crystal, symmetry, case, theory, remark, result
ordered Hf0.5Zr0.5O2, #7, "Rh_Hf, polar orthorhombic phase, Hf and Zr in alternate (001) planes, charge -3, atom: Rh with 4 O at 2.00 to 2.08 Å and 2 Zr at 2.74 to 2.85 Å, part of the defect", HSE06 ΔSCF on r2SCAN geometries, "such values missed their lab check, which had only other elements", Rh 3d core-level shift with respect to Rh_Hf in the -1 charge state -2.98 eV
rutile-phase TiO2 with 1 substitutional Si on the Ti sublattice per 8-formula-unit supercell, -, "(110) film clamped to the lattice of SnO2, space group P1, the ideal rutile cell's axes a ≤ b", PBEsol on r2SCAN+rVV10 geometries, not checked against measurements; for one orientation of the dopants, site-averaged aa component of the Ti Born effective charge tensor 5.31 e; site-averaged b-axis Born effective charge of titanium 5.18 e; mean Ti Born charge Z* parallel to the c axis 5.83 e; site-averaged aa component of the Si Born effective charge tensor 4.37 e; site-averaged b-axis Born effective charge of silicon 4.39 e; mean Si Born charge Z* parallel to the c axis 4.20 e
gas-phase reaction Al(CH3CH(CH2)CH3)2(dmap) → Al(CH3CH(CH2)CH3)(dmap) + CH3CH(CH2)CH3, -, dmap: 1-dimethylamino-2-propoxide, ωB97M(2)//PBE0-D3(BJ), not checked against measurements, enthalpy change for the reaction at 298 K 352.6 kJ mol⁻¹
N vacancy near the Si3N4/polar-GaN interfaces, -, "6.0 Å into the GaN from interface 2, the N face, (000-1), of GaN against Si3N4, at a site bonded to 4 Ga", HSE, one site in one model, "total spin magnetic moment (q = +1) 0.00 Bohr magnetons; shortest distance between Ga atoms on opposite sides of the vacancy, charge state +1 3.19 angstrom"
perovskite-type SrHfO3, -, "(111) film at 0% biaxial strain, space group Pnma", DFT-LDA, not checked against measurements, "deformation energy vs. the unstressed lattice 0.4 meV per formula unit; average biaxial stress (+ tensile, − compressive) 0.4 GPa"
HCN adsorbed on Si-terminated ZrSi2(021) (axes c < a < b), -, -, detailed balance with unit sticking on RPBE//rev-vdW-DF2, the same calculation in rev-vdW-DF2 missed its lab check on binding energies, log10(kd/s⁻¹) for desorption at 200 °C 7.6; log10(kd/s⁻¹) for desorption at 300 °C 9.3; log10(kd/s⁻¹) for desorption at 400 °C 10.4
conversion of adsorbed MoO2(NH3)Cl to adsorbed MoO2(HCl)(NH2) on Mo/N-terminated β-Mo2N(001), -, -, harmonic transition-state theory on rev-vdW-DF2, "this method missed its lab check on barriers; a bond is so stretched that an adsorbate may be little more than its pieces; only an estimate, as no saddle converged", log10(k_rev/s⁻¹) at 300 °C 11.9
alpha-quartz silica, -, "Mg_Si–K_i pair, charge -1, atom: Mg with 4 O at 1.85 to 1.95 Å, part of the defect", PBEsol ΔSCF on r2SCAN geometries, "such values missed their lab check, which had only other elements; the frozen core may make Mg's shifts 10 to 20% too large", Mg 2p core-level shift with respect to Mg_Si in the -2 charge state 1.35 eV
amorphous Si3N4 with 4.3×10¹⁴ cm⁻² NH2 and 4.3×10¹⁴ cm⁻² NH, -, "reaction N-H* + HfCp2Cl2 → N-Hf(C5H5)2Cl* + HCl (HfCp2Cl2 = dichlorobis(cyclopentadienyl)hafnium) at a full inhibitor layer of acetic acid (bound by AcOH + NH2* → C2H3O2* + NH3; 4.3 per nm²), 1.16 nm² cell", r2SCAN+rVV10, a spectator ligand has slipped on or left its metal; one patch of a glass that a learned potential made; the slab has a lower form, "Bader atomic charge of the N atom taking part in the reaction, at the transition state -2.11 e; Bader atomic charge of the H atom taking part in the reaction, at the transition state 0.40 e; Bader atomic charge of the Hf atom taking part in the reaction, at the transition state 2.30 e; Bader atomic charge of the Cl atom taking part in the reaction, at the transition state -0.53 e"
decomposition Ti(CH3)Cl3* → Ti(CH2)Cl3* + H* over Al-terminated γ-TiAl(110), -, -, harmonic transition-state theory on RPBE//rev-vdW-DF2, -, log10(kf/s⁻¹) at 200 °C -0.9; log10(kf/s⁻¹) at 300 °C 1.5; log10(kf/s⁻¹) at 400 °C 3.3; log10 of the backward rate constant in site⁻¹ s⁻¹ at 300 °C and unit coverages 3.0; reactive sticking coefficient at 300 °C (log10) -7.8
one Ti atom on free-standing monolayer 1H-MoS2 with O in place of one S of the upper face, -, "where it lands from above, in a periodic sheet of 81 atoms", r2SCAN+rVV10, -, "highest occupied level relative to vacuum on the atom side -4.52 eV; absolute LUMO level on the vacuum scale, atom side -4.10 eV"
gas-phase reaction GaH2(hmds) → GaH + SiMe3(NHSiMe3), -, hmds: bis(trimethylsilyl)amido, CCSD(T)//PBE0-D3(BJ), not checked against measurements, "ΔH‡ (298 K), one step 239.1 kJ mol⁻¹"